DFT results

compound	case	functional	remark	product-state bond length of the newly formed Mo–N bond [Å]
β-phase Si₃N₄(0001) with surface group densities of 6.0 nm⁻² (NH₂) and 6.0 nm⁻² (NH)	reaction N-H* + MoF6 → N-MoF5* + HF (first ligand exchange), 1.50 nm² simulation cell	r2SCAN+rVV10	other bonds change too	1.77
OH-terminated α-cristobalite SiO₂(101), 4.9 single SiOH/nm²	reaction O-MoOCl3* + NH3 → O-MoOCl2(NH2)* + HCl (co-reactant's ligand exchange; following O-H* + MoOCl4 → O-MoOCl3* + HCl; the grafted Mo is bonded to one O of the surface), 1.63 nm² simulation cell	r2SCAN+rVV10	-	1.96
Si(100) (2×1) dimer surface, one NH₂ and one H per dimer, NH₂ on the same-side atom of successive dimers	reaction N-H* + MoO2Cl2 → N-MoO2Cl* + HCl (first ligand exchange), 1.18 nm² simulation cell	r2SCAN+rVV10	-	1.91